Computed values

formula  theory  closest Cu separation at the energetically most favourable adsorption site [Å]  elevation above the unadsorbed surface's outermost atom at the energetically lowest site [Å]  Bader charge in the ground-state adsorption site [e]  adatom spin moment magnitude (Hirshfeld) at the preferred adsorption site [Bohr magnetons]
single Ni atom adsorbed on Cu(110) at a biaxial strain of −3%  r2SCAN+rVV10  2.31  1.05  -0.09  0.07